Computed values

rhombohedral Hg₄SSeTe₂ in R3m by Stillinger-Weber (force field) => Voigt–Reuss–Hill shear modulus 16.22 GPa, E_Hill 43.81 GPa, elastic stiffness c11 70.94 GPa, elastic stiffness c12 37.92 GPa, elastic stiffness c13 35.86 GPa, elastic stiffness c33 77.35 GPa
InGa2As3 in I-4m2, +2.4% biaxial strain in the (001) plane by GFN1-xTB (tight binding) => lowest zone-center optical phonon frequency (negative if imaginary) 39.26 cm⁻¹